Nb + In system (two neutral atoms in free space), lowest electronic state found, relative to the separate atoms / scalar-relativistic r2SCAN (remark: not checked against measurements) / interaction energy at a separation of 0.35 Å: 8049.9 eV / interaction energy at a separation of 0.4 Å: 5533.7 eV / interaction energy at a separation of 0.45 Å: 3935.5 eV / interaction energy at a separation of 0.5 Å: 2900.5 eV / interaction energy at a separation of 0.6 Å: 1672.6 eV / interaction energy at a separation of 0.7 Å: 987.8 eV